Simulation summary

Calculations on the titanium carbide Ti₄C₅ in I4/m (on the lattice of Ti4O5) with r2SCAN meta-GGA yield a nearest-neighbor distance averaged over all atoms of 2.037 Å and a mean first-shell distance ⟨R⟩ for the C site of 2.075 Å.
Calculations on manganese aluminum boride MAB phase (+3% biaxial strain in the (001) plane, other dimensions held) with r2SCAN meta-GGA yield a nearest-neighbor distance averaged over all atoms of 2.038 Å, a smallest first-neighbour distance of boron of 1.774 Å and a longest center-to-vertex distance in the B coordination polyhedron of 1.774 Å.